First-principles data

| formula | symmetry | system | functional | Bader charge of Be (in the lowest state) [e] | magnetic moment of Be (in the lowest state) [μB] | relaxation volume (in the lowest state) [Å³] | shortest Be-Si distance (in the lowest state) [Å] | shortest Be-Zr distance (in the lowest state) [Å] |
|---|---|---|---|---|---|---|---|---|
| ZrSi2 | Cmcm | beryllium diffusing interstitially, cell edges c, a, b in order of increasing length | DFT (r2SCAN) | 1.47 | 0 | 6.7 | 2.20 | 2.83 |